Computed values

formula & space group & functional & theoretical electronic band gap [eV] \\
\hline
Cs2PbF6 & P-3m1 & G0W0 with spin-orbit coupling & 7.46 \\
hexagonal Mo$_{2}$Co$_{3}$Si & #194 & r²SCAN & 0.00 \\
TlCu3Ga4O12 & C2/m & r²SCAN & 1.07 \\
monoclinic PdAuSb$_{4}$ & #10 & r²SCAN & 0.00 \\